Calculated properties

Ta (space group Im-3m), at 10 GPa
functional: DFT-PBE
calculated band gap: 0.00 eV
lab value: Ta (Im-3m) at ambient pressure: band gap 0 eV (a metal, no gap)

NiKNaF4 (space group I4mm)
functional: DFT-PBEsol
maximum atom-resolved spin moment: 1.706 μB
harmonic average of the effective mass of holes over crystal directions: 1.241 mₑ

K2TaNbO6 (space group Fm-3m)
functional: DFT-PBE
electron effective mass m*: 0.40 mₑ

Zn2PI, 2D form
functional: DFT-PBE
remark: doubtful
electron affinity: 2.94 eV

CsPbI2Br (space group Pmmm), started as P21/m
functional: PET-OMAD-S (machine-learned potential)
energy difference ΔE with respect to the Pmmm phase: 0.00 meV/atom

TiMg2SiO6 (space group R3), +3% [0001] uniaxial strain, lateral dimensions fixed
functional: MACE-MPA-0 (machine-learned potential)
total energy per atom referenced to zero strain: 7.037 meV/atom
uniaxial stress (tension positive): 7.480 GPa

GaCsF4 (space group I-4m2)
functional: DFT-PBEsol
mean atomic volume: 19.7 A^3/atom

KNaLi2Se2 (space group P4mm)
functional: PBE+D3(BJ)
formation enthalpy: -1.24 eV per atom

MoSe2, sheet
functional: RPBE
ionization potential (IP): 5.35 eV

MoS2, 2D form
functional: GFN1-xTB (tight binding)
harmonic average of the effective mass of holes over crystal directions: 1.138 mₑ
mean in-plane stiffness (2D Young's modulus): 78.84 N/m

Ni6CoFe (space group R-3m)
functional: DFT-PBEsol
magnetization M: 1.00 μB/atom

NiPt2RuSi2 (space group R-3m), at 10 GPa
functional: PET-OMat-S (machine-learned potential)
mean atomic volume: 13.1 A^3/atom